Formula & Symmetry & Functional & Remark & Result \\
\hline
Bi$_{2}$Te$_{3}$ (0001) [R$\bar{3}$m] on a FeGa$_{3}$ (111) [P4$_{2}$/mnm] substrate & - & r²SCAN+rVV10 & - & work of separation (WoS) 0.794 J/m²; shortest distance across the interface 2.59 Å; interfacial dipole 0.767 eV \\
ZrMo$_{2}$ (110) [Fd$\bar{3}$m] on a GeTe (110) [Fm$\bar{3}$m] substrate & - & r²SCAN+rVV10 & this method failed a lab check: work of separation & work of separation (WoS) 3.12 J/m² \\
Cr (111) [Im$\bar{3}$m] on an YOF (0001) [R$\bar{3}$m] substrate & - & r²SCAN+rVV10 & this method failed a lab check: work of separation & work of separation (WoS) 0.603 J/m² \\
Sb (0001)/HfO$_{2}$ (001) (tetragonal zirconia structure) interface & - & r²SCAN+rVV10 & this method failed a lab check: a work of adhesion's change between two substrates & interfacial cleavage energy 0.360 J/m²; work of adhesion (lesser of the work of separation and twice the metal surface energy) 0.361 J/m² \\
Sc3W on amorphous SiO2 & - & DFT-r2SCAN & a learned potential made the glass & Φ$_{m}$,eff 3.27 eV; vacuum work function of the separated metal slab 3.00 eV; W$_{sep}$ (unrelaxed) 3.89 J/m² \\
W$_{2}$B (101) [I4/mcm] on a Cu (111) [Fm$\bar{3}$m] substrate, lattice match 2 & - & r²SCAN+rVV10 & - & work of separation (WoS) 3.94 J/m²; shortest distance across the interface 2.26 Å; work function difference (film minus the substrate) -0.547 eV \\
NdB$_{6}$ (111) [Pm$\bar{3}$m] on a Ru (0001) [P6$_{3}$/mmc] substrate & - & r²SCAN+rVV10 & - & work of separation (WoS) 3.40 J/m²; shortest distance across the interface 2.07 Å; work function difference (film minus the substrate) -0.907 eV \\
double-layer SrCl$_{2}$O$_{4}$ & - & r²SCAN+rVV10 & - & reversible work of separation per unit interface area 0.309 J/m²; shear stiffness 31.8 GPa/nm; spacing between the closest atomic planes of the two layers 1.76 Å \\
RbSmO$_{2}$ (0001) [R$\bar{3}$m] on a ZnO (0001)A [P6$_{3}$mc] substrate, lattice match 2 & - & r²SCAN+rVV10 & - & work of separation (WoS) 0.588 J/m²; shortest distance across the interface 2.78 Å; interfacial dipole -1.72 eV \\
WSTe/PtSSe bilayer & - & r²SCAN+rVV10 with HSE06 band edges & this method failed a lab check: barrier for holes & ΔE$_{v}$ (bottom layer relative to the top layer) -1.30 eV \\
YMoN$_{3}$ (yttrium molybdenum nitride) & C2/c, No. 15 & DFT-HSE06 & - & theoretical band-gap energy 2.98 eV \\
YNi$_{2}$ (110) [Fd$\bar{3}$m] on a Mo$_{3}$Al$_{2}$C (110) [P4$_{1}$32] substrate, lattice match 2 & - & r²SCAN+rVV10 & - & work of separation (WoS) 4.22 J/m²; shortest distance across the interface 2.28 Å; work function difference (film minus the substrate) -0.0393 eV \\
Cu (110) [Fm$\bar{3}$m] contact on NaO (10$\bar{1}$0) [P$\bar{6}$2m] & - & r²SCAN+rVV10 with HSE06 band edges & this method failed a lab check: a barrier's change between two metals on one substrate & barrier height Φ$_{Bn}$ 1.72 eV; barrier height Φ$_{Bp}$ 2.26 eV \\
BaAgSb (10$\bar{1}$0) [P6$_{3}$/mmc] on a NaHoS$_{2}$ (0001) [R$\bar{3}$m] substrate & - & r²SCAN+rVV10 & - & work of separation (WoS) 0.492 J/m²; shortest distance across the interface 2.62 Å; interfacial dipole 1.74 eV \\
Zn$_{3}$Mo$_{2}$O$_{9}$ (001) [P2$_{1}$/m] deposited on BaWO$_{4}$ (112) [I4$_{1}$/a] & - & r²SCAN+rVV10 with HSE06 band edges & - & ΔE$_{v}$ (film relative to the substrate) 1.40 eV; ΔE$_{c}$ (film relative to the substrate) -0.414 eV \\
Tl$_{2}$ZrO$_{3}$ (thallium zirconium oxide) & Pnma, No. 62 & DFT-r2SCAN & - & E$_{f}$ -2.16 eV per atom \\
Co$_{2}$Si (100) [Pnma] on a Ca$_{3}$BiN (110) [Pm$\bar{3}$m] substrate & - & r²SCAN+rVV10 & this method failed a lab check: work of separation & work of separation (WoS) 2.15 J/m² \\
AlF$_{3}$ (10$\bar{1}$1) [R$\bar{3}$c] on a GaSe (0001) [P$\bar{6}$m2] substrate & - & r²SCAN+rVV10 & - & work of separation (WoS) 0.147 J/m²; shortest distance across the interface 3.06 Å; interfacial dipole 0.186 eV \\
Pt (001)/NaTaO$_{3}$ (120) (orthorhombic perovskite type) interface & - & r²SCAN+rVV10 with HSE06 band edges & - & barrier height Φ$_{Bn}$ 1.26 eV \\
Y-Cu-Al compound YCu$_{2}$Al$_{5}$ & Immm, No. 71 & DFT-r2SCAN & the crystal is unstable & exothermicity of the reaction with Mg(s) 0.19 eV per Mg atom \\
Sn (100) [I4$_{1}$/amd] on an Au (110) [Fm$\bar{3}$m] substrate, lattice match 2 & - & r²SCAN+rVV10 & - & work of separation (WoS) 1.84 J/m²; shortest distance across the interface 2.78 Å; work function difference (film minus the substrate) -1.09 eV \\
Bi$_{2}$Se$_{3}$ (0001) [R$\bar{3}$m] on a CuSbS$_{2}$ (001) [Pnma] substrate & - & r²SCAN+rVV10 & - & work of separation (WoS) 0.371 J/m²; shortest distance across the interface 3.31 Å; interfacial dipole 0.651 eV \\
Ag (100) [Fm$\bar{3}$m] contact on LaVO$_{4}$ (011) [P2$_{1}$/c] & - & r²SCAN+rVV10 with HSE06 band edges & this method failed a lab check: a barrier's change between two metals on one substrate & barrier height Φ$_{Bn}$ 0.775 eV; barrier height Φ$_{Bp}$ 4.34 eV \\
HgCd$_{2}$O$_{3}$ (mercury cadmium oxide) & R$\bar{3}$m, No. 166 & DFT-r2SCAN & - & magnetic moment per atom 0.00 μ_B/atom \\
Hf (10$\bar{1}$0) [P6$_{3}$/mmc] contact on BN (110) [F$\bar{4}$3m] & - & r²SCAN+rVV10 with HSE06 band edges & this method failed a lab check: a barrier's change between two metals on one substrate & barrier height Φ$_{Bn}$ 2.98 eV; barrier height Φ$_{Bp}$ 2.81 eV \\
Pt$_{3}$Te$_{4}$ (0001) [R$\bar{3}$m] on a CaPdF$_{6}$ (01$\bar{1}$2) [R$\bar{3}$] substrate & - & r²SCAN+rVV10 & - & shortest distance across the interface 2.53 Å; interfacial dipole -1.60 eV \\
Ca$_{4}$Bi$_{2}$O (001) [I4/mmm] deposited on SnO$_{2}$ (110) [P4$_{2}$/mnm], lattice match 2 & - & r²SCAN+rVV10 with HSE06 band edges & - & ΔE$_{v}$ (film relative to the substrate) 4.29 eV; ΔE$_{c}$ (film relative to the substrate) 2.36 eV \\
ZrSSe/ZrS$_{2}$ bilayer & - & r²SCAN+rVV10 with HSE06 band edges & this method failed a lab check: barrier for holes & ΔE$_{v}$ (bottom layer relative to the top layer) -0.655 eV \\
Ir (110) [Fm$\bar{3}$m] on an Ag$_{2}$SO$_{4}$ (111) [Fddd] substrate & - & r²SCAN+rVV10 & - & shortest distance across the interface 2.21 Å; interfacial dipole 0.237 eV \\
Cmcm ZrGe2(010) on P-3m1 Nd2O3(0001) & - & r²SCAN+rVV10 & this method failed a lab check: work of separation & work of separation (WoS) 1.50 J/m² \\
Fm-3m Ag(111) on P21 HfZrO4(102) [ferroelectric hafnia (210)] & - & r²SCAN+rVV10 & this method failed a lab check: work of separation & work of separation (WoS) 0.869 J/m² \\
GeO$_{2}$ (10$\bar{1}$0) [P3$_{1}$21] on a SiO$_{2}$ (101) [P4$_{1}$2$_{1}$2] substrate, lattice match 2 & - & r²SCAN+rVV10 & - & shortest distance across the interface 1.63 Å \\